Calculated properties

Formula; Symmetry; System; Theory; Result
Fe6Co5Ni; Pmmm; +1.6% uniaxial strain along [010]; GGA-PBE; net moment 2.17 μB/atom
In2SeS; R3m; +3.38% shear strain between [1-100] and [0001]; HSE06@PBE; calculated smallest direct gap 0.923 eV